When a Ga atom (neighbours O at 1.83, 1.84 and 1.89 Å; H at 1.59 Å; nearest metal Zn at 3.09 Å; 1.59 Å from the defect) at an O vacancy holding one H (charge -1; as H on metal; the missing O was bonded to 2 In, 1 Ga and 1 Zn; nearest metals Zn at 1.8 Å, Ga at 1.9 Å, In at 2.0 Å, In at 2.6 Å and In at 3.8 Å) in underdense amorphous InGaZnO<sub>4</sub> of density 5.24 g/cm³ is calculated with r2SCAN ΔSCF (remark: not checked against measurements; a learned potential made the glass; it may ionize in a larger cell; metals trap two of the electrons, and in HSE06 such forms are almost never as stable as charge +1; without the cell's charged background, about 0.2 eV higher per unit of positive charge), the Ga 2p BE shift vs. mean Ga BE of the defect-free film is -0.22 eV.